Computed values

1. α-cristobalite SiO2(101) with 4.9 single silanols per nm², O atom (in C6H20HfN3O3Sn; bonded to Hf and Sn; accepting an H bond from O) of the adsorbed product of the step Sn-O-H* + Hf(NMe2)4 → Sn-O-Hf(NMe2)3* + HNMe2 (earlier: SnCl4 binds at O-H and loses Cl as HCl, then H2O replaces the grafted group's Cl with OH, releasing HCl (three times)), coverage 0.61 per nm²: HSE06 ΔSCF on r2SCAN+rVV10 geometries (remark: not checked against measurements; the product may have lower forms) oxygen 1s core-electron binding energy shift (ΔCEBE) from O bonded to 2 H in gaseous H2O -4.02 eV